Calculated properties

We ran PBEsol on rescaled r²SCAN geometries on P trapped at a vacancy of Rh in RhAl [Pm-3m] (P next to 8 Al and 6 Rh) (remark: not checked against measurements; the small cell strains the interstitial, raising its energy) and found that its ZPE-uncorrected E_bind(P_i–vacancy) with attraction taken as positive is 4.07 eV and its P–vacancy binding energy (relative to interstitial P, positive for attraction, with r2SCAN ZPE correction) is 4.11 eV.
We ran PBEsol on rescaled r²SCAN geometries on P trapped at a vacancy of N in MoN [Pnma] (P next to 6 Mo and 6 N) (remark: not checked against measurements; the small cell strains the interstitial, raising its energy) and found that its ZPE-uncorrected E_bind(P_i–vacancy) with attraction taken as positive is 4.33 eV and its P–vacancy binding energy (relative to interstitial P, positive for attraction, with r2SCAN ZPE correction) is 4.32 eV.
When P at a vacancy trap on the Ti sublattice of titanium carbide [Fm-3m, no. 225] (P coordination: 4 C, host C off-site) is calculated with RPBE on rescaled r²SCAN geometries (remark: not checked against measurements; the lowest interstitial has a host atom off its site, which may take a high barrier to reach; in the undisturbed crystal it would dissolve less, bind to vacancies more strongly and perhaps move faster; the lone vacancy reconstructs, with host C displaced off the lattice sites), the ZPE-uncorrected E_bind(P_i–vacancy) with attraction taken as positive is 4.62 eV and the P–vacancy binding energy (relative to interstitial P, positive for attraction, with r2SCAN ZPE correction) is 4.61 eV.